Calculated properties

At the B3LYP-D4/C-PCM level, H2O2-mediated Al–O bond scission in the Al2O3 model cluster AlCl2(H2O)-OAl(OH)2(H2O) in water without cleavage of the etchant's O–O bond (3 further explicit waters, etchant at 1 mol/L, a path on which the metal first binds the new group) (remark: this method missed its lab check; the metal has fewer neighbors than in many solids, so may react far more easily than its film; the metal may hold too few waters; ωB97M-V's barriers on metals are below measured ones; forms with a further bridge, which can be much lower, were left out) shows a free energy rise between the two structures that determine the ωB97M-V barrier (25 °C) of 57.9 kJ/mol.
According to B3LYP-D4/C-PCM, the aqueous cleavage of the Si-Ge bond of SiH2-Ge on an edge of a ten-atom cage cut from silicon and capped with H, as on a (100) face, with Si elsewhere (a cluster model of SiGe) by HF (plus 3 explicit H2O, etchant conc. 1 M, proceeding associatively) (remark: this method missed its lab check; rough, as its top isn't a saddle; ωB97M-V's barriers for Ge and SiGe are far above those from measured etch rates) has a free energy rise between the two structures that determine the ωB97M-V barrier (25 °C) of 117.8 kJ/mol.
At the B3LYP-D4/C-PCM level, the aqueous cleavage of the Si-Ge bond of SiH3-GeH3 (a cluster model of SiGe) by NH2O⁻ (3 further explicit waters, etchant at 1 mol/L, associative path) (remark: this method missed its lab check; ωB97M-V's barriers for Ge and SiGe are far above those from measured etch rates) shows a free energy rise between the two structures that determine the ωB97M-V barrier (25 °C) of 55.4 kJ/mol.
At the B3LYP-D4/C-PCM level, the Si–O bond cleavage of SiH(CH<sub>3</sub>)<sub>2</sub>–OSiH<sub>3</sub> by the F⁻ anion in aqueous solution (cluster model of a silylated oxide or low-k dielectric film) (plus 3 explicit H2O, etchant conc. 1 M, proceeding associatively) (remark: this method missed its lab check) shows a free energy rise between the two structures that determine the ωB97M-V barrier (25 °C) of 82.7 kJ/mol.
At the B3LYP-D4/C-PCM level, the aqueous cleavage of the Si-N bond of Si(OH)3-NHSi(OH)3 (a cluster model of silicon nitride) by two HF (3 further explicit waters, etchant at 1 mol/L, its parts already together, associative path) (remark: this method missed its lab check; ωB97M-V's Si-N barriers are far below those from measured etch rates) shows a free energy rise between the two structures that determine the ωB97M-V barrier (25 °C) of 38.0 kJ/mol.
At the B3LYP-D4/C-PCM level, the aqueous cleavage of the Si-H bond of Si-H at a corner of a ten-atom cage cut from silicon and capped with H, as on a (111) face (a cluster model of silicon) by F⁻ with NH4⁺ (3 further explicit waters, etchant at 1 mol/L, its parts already together, associative path) (remark: this method missed its lab check) shows a free energy rise between the two structures that determine the ωB97M-V barrier (25 °C) of 153.1 kJ/mol.
At the B3LYP-D4/C-PCM level, F⁻ attack on a Si(GeH<sub>3</sub>)(OH)<sub>2</sub>-GeH<sub>3</sub> cluster representing SiGe with Si–Ge bond rupture in aqueous medium (plus 6 explicit H2O, etchant conc. 1 M, proceeding associatively) (remark: this method missed its lab check; ωB97M-V's barriers for Ge and SiGe are far above those from measured etch rates) shows a free energy rise between the two structures that determine the ωB97M-V barrier (25 °C) of 39.8 kJ/mol.
At the B3LYP-D4/C-PCM level, neutral Si–Ge bond hydrolysis in Si(OH)<sub>3</sub>–Ge(SiH<sub>3</sub>)<sub>3</sub> (SiGe cluster model) in water (associative pathway in pure water, 3 extra explicit H2O) (remark: this method missed its lab check; ωB97M-V's barriers for Ge and SiGe are far above those from measured etch rates) shows a free energy rise between the two structures that determine the ωB97M-V barrier (25 °C) of 76.1 kJ/mol.
At the B3LYP-D4/C-PCM level, HBr attack on a Ti(OH)<sub>3</sub>-OTi(OH)<sub>3</sub> cluster representing TiO<sub>2</sub> with Ti–O bond rupture in aqueous medium (reactants plus 3 explicit H2O, preformed etchant complex conc. 1 M, incoming group attaches to the metal first) (remark: this method missed its lab check; rough, as its top isn't a saddle; the metal has fewer neighbors than in many solids, so may react far more easily than its film; the metal may hold too few waters; ωB97M-V's barriers on metals are below measured ones; forms with a further bridge, which can be much lower, were left out) shows a free energy rise between the two structures that determine the ωB97M-V barrier (25 °C) of 46.0 kJ/mol.
According to B3LYP-D4/C-PCM, the aqueous cleavage of the Si-Cl bond of Si(OSiH3)3-Cl (a cluster model of SiO2 with leftover Cl) by F⁻ (plus 3 explicit H2O, etchant conc. 1 M, proceeding associatively) (remark: this method missed its lab check) has a free energy rise between the two structures that determine the ωB97M-V barrier (25 °C) of 57.3 kJ/mol.
According to B3LYP-D4/C-PCM, the aqueous-phase oxidation of Si(OH)<sub>2</sub>F-CH<sub>3</sub> at its Si-C bond by H<sub>2</sub>O<sub>2</sub> with F⁻ anion (cluster model of a low-k organosilicate) (3 extra explicit H2O, preassociated etchant at 1 mol/L, multistep oxidation) (remark: this method missed its lab check) has a free energy rise between the two structures that determine the ωB97M-V barrier (25 °C) of 122.8 kJ/mol.
At the B3LYP-D4/C-PCM level, HCl attack on a Ga(OH)F(H<sub>2</sub>O)-NHGa(OH)<sub>2</sub>(H<sub>2</sub>O) cluster representing GaN with Ga–N bond rupture in aqueous medium (reactants plus 3 explicit H2O, preformed etchant complex conc. 1 M, incoming group attaches to the metal first) (remark: this method missed its lab check; the metal has fewer neighbors than in many solids, so may react far more easily than its film; the metal may hold too few waters; ωB97M-V's barriers on metals are below measured ones; forms with a further bridge, which can be much lower, were left out) shows a free energy rise between the two structures that determine the ωB97M-V barrier (25 °C) of 63.0 kJ/mol.
According to B3LYP-D4/C-PCM, cleavage of the Si–C bond of Si(OSiH<sub>3</sub>)<sub>2</sub>(OH)–CH<sub>3</sub>, a molecular model of a low-κ organosilicate dielectric, by a pair of HF molecules in water (associative reaction path, 1 M etchant as a preformed complex, 3 added explicit waters) (remark: this method missed its lab check) has a free energy rise between the two structures that determine the ωB97M-V barrier (25 °C) of 192.0 kJ/mol.
According to B3LYP-D4/C-PCM, the aqueous cleavage of the Si-Si bond of SiH-Si at a corner of a ten-atom cage cut from silicon and capped with H, as on a (111) face (a cluster model of silicon) by F⁻ with NH4⁺ (reactants plus 3 explicit H2O, preformed etchant complex conc. 1 M, direct non-adduct route) (remark: this method missed its lab check; rough, as its top isn't a saddle; B3LYP-D4 and ωB97M-V disagree, so the saddle may be misplaced) has a free energy rise between the two structures that determine the ωB97M-V barrier (25 °C) of 141.3 kJ/mol.